First-principles data

PtPdNi2 in Pmmm by DFT (PBE) => lattice constant a 2.715 Å, lattice constant b 3.624 Å, lattice constant c 5.423 Å, density 13.04 g/cm³, mean distance to the nearest neighbour 2.633 Å, shortest distance between two atoms 2.627 Å
SnCu, (10-10) thin film, about 7 Å thick by AM05 => theoretical band gap 0.00 eV
GaAlO3, (0001) thin film, about 9 Å thick, with Y for the outermost Ga by DFT (PBE) => mean distance to the nearest neighbour 1.899 Å, height between the outermost atoms 8.101 Å, distance from a replaced site to the nearest atom of the rest of the film 2.044 Å
trigonal TaW2MoN4 in P-3m1, niobium substitutional on tantalum, 1 in 4 by r2SCAN+rVV10 (remark: doubtful: it includes the strain energy of another functional's geometry) => substitution energy 0.02 eV
Na2GeO3 in Cmc21 by PBE0 => theoretical band gap 5.40 eV
tetragonal CeNi2B2C(100) slab in I4/mmm, 5.4 Å film by DFT (PBEsol) => surface energy 2.32 J/m2
wurtzite HgTe(10-10) slab, 12.0 Å film by hybrid DFT (HSE06) => theoretical smallest direct gap 0.994 eV; vs measured: bulk HgTe (zincblende, F-43m): band gap 0.0 eV (298 K, zero-gap, direct)
face-centered cubic Ru(001) slab, 16.9 Å film by DFT (PBE) => density of states within about 0.2 eV of the Fermi level 1.283 states/eV per atom
Sc4InN5 in I4/mmm, (110) surface, 6.8 Å film by r2SCAN+D3(BJ)-ATM => electron affinity 2.56 eV
Cr, (111) thin film, about 7 Å thick, with Mo for the outermost Cr by DFT (LDA) => work function 3.91 eV
Fe, (110) thin film, about 8 Å thick, with Co for the outermost Fe by DFT (PBE) => spin polarisation near the Fermi level -66.65 %, largest spin moment on one atom 2.525 μB
orthorhombic Ta2WMoP4 in Amm2, neutral tantalum monovacancy (site 1 of 2), 24-atom cell by DFT (PBE) => density of states within about 0.4 eV of the Fermi level 0.370 states/eV per atom
YScAl2N4 in R-3m, (11-20) surface, 6.2 Å film by DFT (PBE) (remark: doubtful: it includes the strain energy of another functional's geometry) => surface energy 1.79 J/m2
tetragonal CuBi2(101) slab in I4/mcm, 4.4 Å film by DFT (PBEsol) (remark: doubtful) => density of states within about 0.2 eV of the Fermi level 0.287 states/eV per atom
pyrite-type PtSb2 in Pa-3, iridium substitutional on platinum, 1 in 8 by PET-MAD-S 1.6 (machine-learned potential) => substitution energy 0.16 eV
orthorhombic NbW2Mo2(010) slab in Fmm2, 6.7 Å film by DFT (PBEsol) => density of states within about 0.2 eV of the Fermi level 0.994 states/eV per atom
monoclinic AgCuAl2 in Cm by PET-OMAD-S (machine-learned potential) => volume 14.7 Å³/atom
hexagonal SrAgAs in P6_3/mmc, cadmium substitutional on silver, 12.5% Cd by DFT (PBEsol) => lattice constant a 4.520 Å, lattice constant c 8.257 Å, mean distance from the doped site to its 3 nearest neighbours 2.644 Å, change in volume per atom 0.873 %
hexagonal MoSeTe in P-6m2, neutral molybdenum monovacancy (next to 6 Se), 24-atom cell by DFT (PBEsol) (remark: doubtful: the moment doesn't fit the electron count, so bands are partly filled on this k-mesh) => net spin moment of the cell 1.462 μB, largest spin moment on one atom 0.301 μB
Pb2Ge2SSe2Te, isolated sheet by DFT (PBE) (remark: doubtful: the cell and its end members may not have kept one structure) => energy of mixing from Pb4SSe2Te and Ge4SSe2Te as such sheets 53.44 meV/atom
rhombohedral ScAlO3(11-20) slab in R3c, 5.1 Å film by vdW-DF-C09 => theoretical smallest direct gap 3.677 eV
LiNbO2 in P63/mmc, (11-20) surface, 7.3 Å film by DFT (LDA) => electron affinity 3.03 eV
Mg3Au in P63/mmc, (0001) surface, 17.1 Å film by DFT (PBE) => mean distance to the nearest neighbour 2.767 Å, distance between the film's outermost nuclei 15.56 Å, shortest distance between two atoms 2.718 Å
CrFe2 in Fmmm, (001) surface, 17.8 Å film by DFT (PBEsol) (remark: not the ground state) => mean distance to the nearest neighbour 2.393 Å, distance between the film's outermost nuclei 15.68 Å, shortest distance between two atoms 2.377 Å
hexagonal LaYH6O6 in P-6 by DFT (LDA) => volume 8.7 Å³/atom
infinite-layer CaCuO2, neutral copper monovacancy, 32-atom cell by DFT (r2SCAN) => mean outward shift of the defect site's first shell of neighbours 0.117 Å, largest shift of a host atom 0.117 Å
orthorhombic WMoN2 in Imm2 by DFT (PBEsol) => volume 10.0 Å³/atom
monoclinic InGaAlN3(100) slab in P2_1, 9.8 Å film by DFT (r2SCAN) => electron affinity 3.83 eV
orthorhombic MgAg2(001) slab in Immm, 13.3 Å film by PBE+SOC => density of states within about 0.2 eV of the Fermi level 0.287 states/eV per atom
monoclinic SnGeSi4O12 in C2 by PBE+D3 => mean electron effective mass 0.62 m_e
cubic LiCa2Tl in Fm-3m, zinc substitutional on thallium, 1 in 8 by DFT (r2SCAN) => density of states within about 0.4 eV of the Fermi level 0.503 states/eV per atom
tetragonal Au2Mg in I4/mmm by DFT (r2SCAN) => density of states within about 0.4 eV of the Fermi level 0.291 states/eV per atom